DFT results

Formula; Case; Functional; Remark; Result
amorphous In-Ga oxide (In:Ga = 1:2); "O atom (bonded to 1 In and 2 Ga; 2.77 Å from the defect) at an O vacancy holding two H (charge 0; as two H on metals; the missing O was bonded to 1 In and 2 Ga; nearest metals Ga at 2.0 Å, Ga at 2.2 Å, In at 2.3 Å, Ga at 2.8 Å and Ga at 3.5 Å)"; r2SCAN; "not checked against measurements; a learned potential made the glass; with the core hole its sign may differ"; "initial-state O 1s core-level binding energy shift relative to the O average in the defect-free film -0.26 eV; initial-state contribution to the O 1s binding energy shift, referenced to the same atom with no defect present -0.02 eV"
non-crystalline In-Zn oxide of metal composition In:Zn = 2:1; "O atom (bonded to 4 In and 1 Zn; to 4 In without the defect; 3.98 Å from the defect) at interstitial H (charge -1; as a hydroxyl; nearest metals Zn at 2.5 Å, Zn at 2.7 Å, In at 2.7 Å, In at 3.0 Å and In at 3.0 Å)"; r2SCAN; "not checked against measurements; a learned potential made the glass; the structure isn't a minimum in HSE06; it may ionize in a larger cell; metals trap two of the electrons, and in HSE06 such forms are almost never as stable as charge +1; includes a lasting rearrangement of the glass; without the cell's charged background, about 0.2 eV higher per unit of positive charge; with the core hole its sign may differ"; "initial-state O 1s core-level binding energy shift relative to the O average in the defect-free film 0.24 eV; initial-state contribution to the O 1s binding energy shift, referenced to the same atom with no defect present 0.49 eV"
non-crystalline In-Ga oxide of metal composition In:Ga = 2:1; "O atom (bonded to 2 In and 1 Ga; 3.44 Å from the defect) at an O vacancy holding one H (charge +1; as H on metal; the missing O was bonded to 4 In; nearest metals In at 2.2 Å, In at 2.2 Å, In at 2.5 Å, In at 2.6 Å and Ga at 3.6 Å)"; r2SCAN; "not checked against measurements; a learned potential made the glass; without the cell's charged background, about 0.2 eV higher per unit of positive charge; with the core hole its sign may differ"; "initial-state O 1s core-level binding energy shift relative to the O average in the defect-free film -0.06 eV; initial-state contribution to the O 1s binding energy shift, referenced to the same atom with no defect present 0.04 eV"
amorphous In-Ga-Zn oxide (In:Ga:Zn = 3:1:2); "O atom (bonded to 1 In, 1 Ga and 2 Zn; to 2 In and 2 Zn without the defect; 2.83 Å from the defect) at interstitial H (charge -1; as a hydroxyl; nearest metals In at 2.5 Å, In at 2.6 Å, Zn at 2.6 Å, Zn at 2.7 Å and Zn at 2.7 Å)"; r2SCAN; "not checked against measurements; a learned potential made the glass; metals trap two of the electrons, and in HSE06 such forms are almost never as stable as charge +1; includes a lasting rearrangement of the glass; without the cell's charged background, about 0.2 eV higher per unit of positive charge; with the core hole its sign may differ"; "initial-state O 1s core-level binding energy shift relative to the O average in the defect-free film 0.01 eV; initial-state contribution to the O 1s binding energy shift, referenced to the same atom with no defect present -0.38 eV"
non-crystalline In-Zn oxide of metal composition In:Zn = 5:1; O vacancy (charge 0); r2SCAN; "not checked against measurements; a learned potential made the glass; with the core hole its sign may differ; most sites may ionize in a larger cell; some sites aren't minima in HSE06; some sites include a lasting rearrangement of the glass"; "initial-state O 1s binding energy shift (averaged over O atoms within 4 Å of the defect, relative to the same atoms in the defect-free structure, mean of 21 sites) 0.06 eV; O 1s core-level shift ΔEB in the initial-state approximation, averaged over all O within 4 Å of the defect and referenced to those atoms without the defect (lowest value among 21 sites) -0.18 eV; O 1s core-level shift ΔEB in the initial-state approximation, averaged over all O within 4 Å of the defect and referenced to those atoms without the defect (highest value among 21 sites) 0.22 eV; 1σ of ΔEB(O 1s, initial state) over 21 sites, each averaged over O within 4 Å of the defect, referenced to those atoms without the defect 0.09 eV"
amorphous In-Ga-Zn-O (In:Ga:Zn = 1:1:2); "O atom (bonded to 2 In and 2 Zn; 2.59 Å from the defect) at interstitial H (charge -1; as a hydroxyl; nearest metals Zn at 2.5 Å, Zn at 2.6 Å, Zn at 2.6 Å, Zn at 2.6 Å and In at 2.7 Å)"; r2SCAN; "not checked against measurements; a learned potential made the glass; it may ionize in a larger cell; metals trap two of the electrons, and in HSE06 such forms are almost never as stable as charge +1; includes a lasting rearrangement of the glass; without the cell's charged background, about 0.2 eV higher per unit of positive charge; with the core hole its sign may differ"; "initial-state O 1s core-level binding energy shift relative to the O average in the defect-free film -0.15 eV; initial-state contribution to the O 1s binding energy shift, referenced to the same atom with no defect present 0.03 eV"
amorphous In-Ga-Zn-O (In:Ga:Zn = 1:3:6); "O atom (bonded to 2 Ga and 1 Zn; 3.56 Å from the defect) at interstitial H (charge -1; as H on metal; nearest metals Zn at 1.7 Å, Zn at 1.9 Å, Zn at 2.0 Å, Zn at 3.1 Å and Zn at 3.4 Å)"; r2SCAN; "not checked against measurements; a learned potential made the glass; usually not the lowest form at this charge; includes a lasting rearrangement of the glass; without the cell's charged background, about 0.2 eV higher per unit of positive charge; with the core hole its sign may differ"; "initial-state O 1s core-level binding energy shift relative to the O average in the defect-free film 0.30 eV; initial-state contribution to the O 1s binding energy shift, referenced to the same atom with no defect present 0.07 eV"
non-crystalline In-Ga oxide of metal composition In:Ga = 1:5; "O atom (bonded to 1 In and 2 Ga; 3.44 Å from the defect) at interstitial H (charge +1; as a hydroxyl; nearest metals Ga at 2.5 Å, Ga at 2.6 Å, In at 2.8 Å, Ga at 2.8 Å and In at 2.9 Å)"; r2SCAN; "not checked against measurements; a learned potential made the glass; without the cell's charged background, about 0.2 eV higher per unit of positive charge; with the core hole its sign may differ"; "initial-state O 1s core-level binding energy shift relative to the O average in the defect-free film -0.29 eV; initial-state contribution to the O 1s binding energy shift, referenced to the same atom with no defect present 0.16 eV"